Calculated properties

## MoTiN2 (#194), -3% isotropic strain within the (0001) plane
DFT (PBE) results
unit-cell parameter a: 2.776 Å
lattice parameter c: 11.31 Å
density: 7.558 g/cm^3
mean nearest-neighbor separation: 2.127 Å
d_min(N–first shell): 2.116 Å
maximum first-shell bond length around nitrogen: 2.159 Å

## Cu2Te (#44)
DFT-LDA results
total energy with respect to the Fm-3m structure: 32.48 meV/atom